{"formula": "kesterite-type ZnCu2GeTe4", "xc": "DFT (r2SCAN)", "volume per atom [Å³ per atom]": 27.2}
{"formula": "ordered Cu2HgSi0.5Ge0.5S2Se2", "sg": "P1, triclinic", "case": "-2.4% (010) biaxial strain", "xc": "DFT (PBEsol)", "volume per atom [Å³ per atom]": 20.2}
{"formula": "AlCu2Pt2Co", "sg": "Fmm2, orthorhombic", "xc": "PET-OMat-S (machine-learned potential)", "volume per atom [Å³ per atom]": 13.9}
{"formula": "SrBi2TiO6", "sg": "R3", "xc": "LDA+U", "volume per atom [Å³ per atom]": 14.4}